Calculated properties

AlGaF6 in R-3 (+2.25% isotropic strain within the (0001) plane) was studied in PBE+D3, where its V/N equals 11.5 Å^3/atom.
Within PET-OMat-S (machine-learned potential), FeCo6Ni5 in P3m1 is found to have a V/N of 10.9 Å^3/atom.
W2Se3Te in P-3m1 was studied in PBE+D3(BJ), where its V/N equals 20.9 Å^3/atom.
YPtBi in F-43m was studied in DFT (r2SCAN), where its V/N equals 25.1 Å^3/atom.
Within MACE-MPA-0 (machine-learned potential), Sn3GeSe4 in Imma is found to have a V/N of 27.1 Å^3/atom.
Within PET-OMat-S (machine-learned potential), Fe2Co2Pd3Ni in P2/m is found to have a V/N of 13.0 Å^3/atom.
MgCdSSe in R3m was studied in DFT (PBEsol), where its V/N equals 25.4 Å^3/atom.
Within MACE-MPA-0 (machine-learned potential), Tl2ClI in R-3m is found to have a V/N of 39.7 Å^3/atom.